We ran rev-vdW-DF2 on Br4 Ti1 [Pa$\bar{3}$, no. 205] and found that its energy of a P21/c polymorph relative to this structure is 0.000 eV per atom.